DFT results

Task: estimate the BEEF-vdW result for a gallium substitutional on copper (Ga_Cu) (site 1 of 2) in Cu₃V₂O₈ (P2₁/c, #14) (sublattice concentration 1/6) (remark: not the ground state).
Answer: M_tot per cell 3.999 Bohr magnetons and highest spin magnetic moment among all atomic sites 0.537 Bohr magnetons

Task: estimate the EV93 result for neutral krypton at an interstitial site (Krᵢ) in Na₂NiFeF₇ (Imma, #74) (44-site supercell) (remark: not the ground state).
Answer: M_tot per cell 28 Bohr magnetons and highest spin magnetic moment among all atomic sites 4.183 Bohr magnetons

Task: estimate the HSE result for a zinc substitutional on gallium (Zn_Ga) in La₅Ru₃Ga₂ (I2₁3, #199) (sublattice concentration 1/8) (remark: doubtful).
Answer: M_tot per cell 0.248 Bohr magnetons and highest spin magnetic moment among all atomic sites 0.014 Bohr magnetons

Task: estimate the r²SCAN result for a gold substitutional on palladium (Au_Pd) in L12 FePd₃ (sublattice concentration 1/24) (remark: doubtful).
Answer: M_tot per cell 35.23 Bohr magnetons

Task: estimate the SCAN+rVV10 result for a carbon substitutional on nitrogen (C_N) (next to 1 In and 5 Sc) in Y₂Sc₃In₂N₇ (I4mm, #107) (C doping level: 7.14%) (remark: doubtful).
Answer: M_tot per cell 0.402 Bohr magnetons and highest spin magnetic moment among all atomic sites 0.088 Bohr magnetons

Task: estimate the HSEsol result for Re substituting for Nb in TiV2NbO8 (Cmm2) (1 in 4).
Answer: M_tot per cell 12 Bohr magnetons and highest spin magnetic moment among all atomic sites 1.537 Bohr magnetons

Task: estimate the rVV10 result for neutral hydrogen at an interstitial site (Hᵢ) in WSTe (P6̄m2, #187) (24-site supercell) (remark: doubtful: the moment doesn't fit the electron count, so bands are partly filled on this k-mesh).
Answer: M_tot per cell 0.506 Bohr magnetons and highest spin magnetic moment among all atomic sites 0.084 Bohr magnetons

Task: estimate the r²SCAN result for a neutral nitrogen-on-carbon antisite (N_C) in CoAg₃C₆N₆ (P3̄1m, #162) (32-site supercell).
Answer: M_tot per cell 1 Bohr magnetons and highest spin magnetic moment among all atomic sites 0.666 Bohr magnetons

Q: What does BEEF-vdW give for a neutral Te vacancy (site 3 of 4) in Mo3VSe4Te4 (P3m1) (36-atom cell) (remark: doubtful: the moment doesn't fit the electron count, so bands are partly filled on this k-mesh)?
A: The M_tot per cell is 2.821 Bohr magnetons and the highest spin magnetic moment among all atomic sites is 0.925 Bohr magnetons.

Q: What does GGA-PBEsol give for Sr substituting for Rb (site 1 of 2) in RbCl (R3m) (1 in 14) (remark: doubtful: the moment doesn't fit the electron count, so bands are partly filled on this k-mesh)?
A: The M_tot per cell is 0.749 Bohr magnetons and the highest spin magnetic moment among all atomic sites is 0.014 Bohr magnetons.

Task: estimate the r2SCAN-L result for a selenium substitutional on chlorine (Se_Cl) in Rb₂ZrClBr₅ (I4mm, #107) (sublattice concentration 1/4).
Answer: M_tot per cell 1 Bohr magnetons and highest spin magnetic moment among all atomic sites 0.460 Bohr magnetons

Q: What does r2SCAN+D3(BJ)-ATM give for a neutral native vanadium interstitial in SrHfV₂O₈ (P3̄m1, #164) (36-site supercell)?
A: The M_tot per cell is 5 Bohr magnetons and the highest spin magnetic moment among all atomic sites is 1.667 Bohr magnetons.

Q: What does GGA-PBEsol give for a cobalt substitutional on tin (Co_Sn) in CaSnO₃ (R3̄, #148) (sublattice concentration 1/8)?
A: The M_tot per cell is 1 Bohr magnetons and the highest spin magnetic moment among all atomic sites is 0.767 Bohr magnetons.

Q: What does mBEEF give for a phosphorus substitutional on sulfur (P_S) (next to 3 Sn) in HfSnS₂Se₂ (C2/m, #12) (sublattice concentration 1/8) (remark: doubtful)?
A: The M_tot per cell is 1 Bohr magnetons and the highest spin magnetic moment among all atomic sites is 0.211 Bohr magnetons.

Q: What does r²SCAN give for Ta substituting for Bi in rhombohedral Bi2Te3 (R-3m) (1 in 14)?
A: The M_tot per cell is 2 Bohr magnetons and the highest spin magnetic moment among all atomic sites is 1.182 Bohr magnetons.

Q: What does r²SCAN give for a neutral native barium interstitial (Baᵢ) in Ba₆HfO₈ (Fm3̄m, #225) (30-site supercell) (remark: doubtful: the moment doesn't fit the electron count, so bands are partly filled on this k-mesh)?
A: The M_tot per cell is 1.555 Bohr magnetons and the highest spin magnetic moment among all atomic sites is 0.133 Bohr magnetons.

Task: estimate the HISS result for an iron substitutional on molybdenum (Fe_Mo) in a sheet of ZnMoF₆ (sublattice concentration 1/4).
Answer: M_tot per cell 10 Bohr magnetons and highest spin magnetic moment among all atomic sites 4.333 Bohr magnetons

Q: What does r²SCAN give for a nitrogen substitutional on oxygen (N_O) (site 3 of 4) in Mg₆CdZnO₈ (C2/m, #12) (N doping level: 6.25%)?
A: The M_tot per cell is 1 Bohr magnetons and the highest spin magnetic moment among all atomic sites is 0.608 Bohr magnetons.

Q: What does HSE03 give for a neutral Ga vacancy in MnGa2SbO8 (Cmmm) (24-atom cell)?
A: The M_tot per cell is 1 Bohr magnetons and the highest spin magnetic moment among all atomic sites is 2.527 Bohr magnetons.

Task: estimate the r2SCAN+rVV10 result for a sulfur substitutional on phosphorus (S_P) (site 1 of 3) in Al₂B₆N₅P₃ (P3m1, #156) (S doping level: 8.33%) (remark: doubtful: the moment doesn't fit the electron count, so bands are partly filled on this k-mesh).
Answer: M_tot per cell 0.614 Bohr magnetons and highest spin magnetic moment among all atomic sites 0.008 Bohr magnetons

Task: estimate the r²SCAN result for a scandium substitutional on calcium (Sc_Ca) in CaO (sublattice concentration 1/16) (remark: doubtful: the moment doesn't fit the electron count, so bands are partly filled on this k-mesh).
Answer: M_tot per cell 0.778 Bohr magnetons and highest spin magnetic moment among all atomic sites 0.148 Bohr magnetons

Q: What does mBJ give for a niobium substitutional on magnesium (Nb_Mg) in rocksalt MgSe (Fm3̄m, #225) (sublattice concentration 1/16)?
A: The M_tot per cell is 3 Bohr magnetons and the highest spin magnetic moment among all atomic sites is 2.321 Bohr magnetons.

Q: What does MS1 give for the neutral indium vacancy (V_In) (site 3 of 6) in In₆N₄PAs (P3m1, #156) (36-site supercell) (remark: doubtful)?
A: The M_tot per cell is 0.375 Bohr magnetons and the highest spin magnetic moment among all atomic sites is 0.064 Bohr magnetons.

Task: estimate the GGA-PBEsol result for Br substituting for S (site 2 of 6) in Hg2Zn5S6Te (R3m) (1 in 18) (remark: doubtful: the moment doesn't fit the electron count, so bands are partly filled on this k-mesh).
Answer: M_tot per cell 0.542 Bohr magnetons and highest spin magnetic moment among all atomic sites 0.032 Bohr magnetons